## La2 Mg1 Y1 in I4̄m2, no. 119
HSE06 results
remark: without LO-TO splitting
highest zone-center phonon: 181 cm⁻¹

## Co1 H6 Lu1 in R3̄m, no. 166, ε_biax = +2.25% in the (0001) plane
PBEsol results
remark: without LO-TO splitting
highest zone-center phonon: 1994 cm⁻¹

## Gd1 Ge2 Mg1 Pt1 in I4̄m2, no. 119
PET-OMat-S (machine-learned potential) results
remark: without LO-TO splitting
highest zone-center phonon: 297 cm⁻¹

## Ca2ZnCd3Ga2Al2 in C2, +2.25% shear strain between [001] and [010]
SevenNet-0 (machine-learned potential) results
remark: without LO-TO splitting
highest zone-center phonon: 242 cm⁻¹